compound & space group & system & method & remark & result \\
\hline
hydroxylated (0001) surface of α-Al$_2$O$_3$ with a bridging OH density of 15.3 nm⁻² & - & reaction O-H* + CoCp(CO)2 → O-Co(CO)2* + CpH (first ligand exchange), in-plane supercell area 1.37 nm² & transition-state theory on HSE06-D3(BJ)//r2SCAN+rVV10 & r2SCAN+rVV10 missed its lab check on barriers & lg(k/s⁻¹), adsorbed state → TS, at 100 °C -24.5; lg(k/s⁻¹), adsorbed state → TS, at 200 °C -16.7; lg(k/s⁻¹), adsorbed state → TS, at 300 °C -11.5; lg(k/s⁻¹), adsorbed state → TS, at 400 °C -7.9 \\
V_O + H near the HfO$_2$/Si(001) interface & - & a-HfO$_2$, 6.5 Å from interface 1 = upper Si(001) surface in contact with HfO$_2$ & TASK & one site in one model; one charge is only metastable; the passivant doesn't stay bonded at the defect; its depth differs with its charge; the same calculation in HSE06 missed its lab check & thermodynamic transition level ε(+2/+1) relative to the Si valence band maximum -1.32 eV \\
Zr segregated to the coincidence interface between Ru(0001) and Ta-terminated TaN(0001) in the WC structure & - & one solute atom per 1.01 nm², with TaN strained 2.2% and 2.2% to fit a 16:13 surface-cell match at 13.9° rotation & r²SCAN & this method missed its lab check; an idealized interface, with no sites tried inside the TaN; the host has moments that may be an artifact; the conductor would break within itself first & Rice-Wang change in cleavage work per impurity atom (negative when embrittling), impurity left on the TaN side of the cleaved interface 0.20 eV; areal change in work of separation caused by the solute (negative if embrittling), solute on the TaN fracture surface 0.03 J m⁻² \\
wurtzite GaN & P63mc & Ca on Ga's site next to Sc on Ga's site, charge +1, spin 1, about Cs symmetry, nucleus: Ga with 4 N at 1.93 to 1.96 Å, 1.96 Å from the atom with the most spin, mean of 2 alike & r2SCAN on HSE06 geometries & the isotropic part lacks core polarization; in a test radical the isotropic part was over 25% off the all-electron value & isotropic hyperfine parameter a(⁶⁹Ga) -45.3 MHz; ⁶⁹Ga anisotropic hyperfine parameter b (A∥ = a + 2b) 1.33 MHz \\
amorphous InGaZnO4 & - & Zn atom (bonded to 3 O; to 4 O without the defect; 1.82 Å from the defect) at an O vacancy holding one H (charge -1; as H on metal; the missing O was bonded to 1 Ga and 3 Zn; nearest metals Zn at 1.6 Å, Zn at 1.8 Å, Ga at 1.9 Å, Zn at 2.0 Å and In at 3.4 Å) & LAK on r2SCAN geometries & such values missed their lab check; a learned potential made the glass; metals trap two of the electrons, and in HSE06 such forms are almost never as stable as charge +1 & C_Q(⁶⁷Zn) -16.6 MHz \\
6-atom Co cluster supported on TiN(111), where a full O layer sits in the lattice sites of the next N layer and one O in three bears H & - & most stable structure located, not reacted with the substrate & r2SCAN+rVV10 & this method missed its lab check; a larger cell may hold a lower, longer shape; rests on an intact structure that is metastable against reacting with the surface; an idealized termination & E$_b$ = [n E$_{adatom}$/slab − E$_{cluster}$/slab − (n − 1) E$_{slab}$]/n 1.17 eV; energy to remove one atom from the cluster as an isolated adatom 2.06 eV; cohesive energy per atom of the adsorbed cluster, including its bonding to the surface, vs. free atoms (positive = bound) 2.95 eV; fragmentation energy into adsorbed clusters of 4 and 2 atoms 2.82 eV; fragmentation energy into adsorbed clusters of 3 and 3 atoms 2.96 eV \\
rutile tin dioxide & No. 136 & complex of a fluorine atom occupying an oxygen lattice site and an indium atom occupying a tin lattice site (F$_{\mathrm{O}}$–In$_{\mathrm{Sn}}$), charge +1, spin 1/2, about Cs symmetry, nucleus: Sn with 6 O at 2.01 to 2.18 Å, 2.18 Å from the atom with the most spin & DD-PBE0 on HSE06 geometries & the isotropic part lacks core polarization & ¹¹⁹Sn isotropic hyperfine parameter 107 MHz; anisotropic ¹¹⁹Sn hyperfine coupling constant b (A∥ = a + 2b) 5.54 MHz \\
Ti-doped antipolar orthorhombic Pbca HfO$_2$ with 12.5% of the cation sites occupied by Ti & - & film constrained in plane to the (001) net of the polar phase, biaxially strained by +2%, own lowest-energy orientation, alloy modeled by one Hf$_{28}$Ti$_4$O$_{64}$ SQS & LDA & not checked against measurements & min(a$_{pc}$, b$_{pc}$, c$_{pc}$) 4.835 Å; intermediate pseudocubic lattice parameter 5.036 Å; pseudocubic long-axis length 5.259 Å \\
zinc oxide (ZnO) & - & complex of a silver atom occupying a zinc lattice site and a sodium atom occupying a zinc lattice site (Ag$_{\mathrm{Zn}}$–Na$_{\mathrm{Zn}}$), charge 0, spin 1, about Cs symmetry, nucleus: Zn with 4 O at 1.95 to 1.96 Å, 3.35 Å from the atom with the most spin, mean of 2 alike & PBEsol on HSE06 geometries & the isotropic part lacks core polarization & isotropic hyperfine coupling constant of ⁶⁷Zn -4.56 MHz; axial component (A∥ − A$_{iso}$)/2 of the ⁶⁷Zn hyperfine tensor -0.76 MHz \\
P on Zr's site in amorphous Ru50Zr50 & - & mean over sites & PBEsol on r2SCAN geometries & not checked against measurements; a learned potential made the glass; only 1 site gave a value & E$_{sub}$ (vs. bulk P and bulk Zr) 0.16 eV \\
molybdenum disilicide (MoSi$_2$) & No. 139 & vanadium atom occupying a silicon lattice site & RPBE on r2SCAN geometries & not checked against measurements; may not be converged with the cell's size & solution energy of V relative to bulk V and bulk Si 1.79 eV \\
Si(111), with one H on each top Si atom & - & C atom (in C3H7O; bonded to 3 H and C; one of 2 alike) of reacted acetone (turned into C3H7O (with H from the slab, on Si)), coverage 0.87 per nm² & HSE06 ΔSCF on r2SCAN+rVV10 geometries & not checked against measurements; other products may be lower & C 1s XPS binding-energy shift relative to C bonded to 3 H and C in gaseous 2-propanone -1.70 eV \\